At the r2SCAN+rVV10 level, layered hexagonal (held flat) Al0.75Sc0.25N with Y on 8.33% of the cation sites (clamped to the wurtzite phase's (0001) plane at +2% biaxial strain, one quasi-random Al32Sc12Y4N48 cell) shows a mean Bader charge of Al of 2.51 e, a mean Bader charge of Y of 1.93 e, a mean Bader charge of Sc of 1.87 e and a mean Bader charge of N of -2.30 e.
At the DFT-LDA level, a (100) superlattice of rutile TiO2 and GeO2 (1 and 1 cation planes in turn, stress-free, space group Cmmm, the ideal rutile cell's axes, single domain at 0 K and fixed strain) (remark: the same calculation in r2SCAN+rVV10 missed its lab check; undoped rutile TiO2 comes out much too soft) shows a permittivity between fields of ±1 MV/cm (normal to the layers) of 28.4, a polarization induced by 1 MV/cm (normal to the layers) of 2.43 μC/cm² and an energy density stored at 1 MV/cm (normal to the layers) of 1.21 J/cm³.
According to r2SCAN meta-GGA, an O atom (bonded to 1 In and 2 Ga; 2.44 Å from the defect) at an O vacancy holding one H (charge -1; as H on metal; the missing O was bonded to 1 In and 3 Ga; nearest metals In at 2.0 Å, Ga at 2.1 Å, Ga at 2.2 Å, Ga at 2.4 Å and Ga at 3.2 Å) in amorphous In-Ga-O with In:Ga = 1:2 (remark: not checked against measurements; a learned potential made the glass; metals trap two of the electrons, and in HSE06 such forms are almost never as stable as charge +1; without the cell's charged background, about 0.2 eV higher per unit of positive charge; with the core hole its sign may differ) has an initial-state O 1s binding-energy shift (relative to its element's mean in the defect-free film) of 0.71 eV and an initial-state O 1s binding-energy shift (relative to the same atom without the defect) of 0.30 eV.
At the r2SCAN meta-GGA level, W in place of Ga with additional H near the interface of amorphous SiO2 atop amorphous InGaZnO4 in model 2 (4.0 angstroms inside the InGaZnO4 (amorphous) from interface 1) (remark: one site in one model; this method missed its lab check) shows a O-H bond length (charge state +4) of 0.975 Å, a harmonic O-H stretch wavenumber (charge state +4) of 3542 cm-1, an anharmonic O-H stretch wavenumber (charge state +4) of 3312 cm-1, a harmonic O-D stretch wavenumber (charge state +4) of 2578 cm-1 and an anharmonic O-D stretch wavenumber (charge state +4) of 2457 cm-1.